Formula; Symmetry; System; Theory; Isotropic elastic dipole in charge state +2 with the Fermi level at the VBM (positive for lattice expansion) [eV]
diamond cubic Si; Fd-3m; interstitial Os, in its lowest form at each charge; HSE06 hybrid DFT; 1.4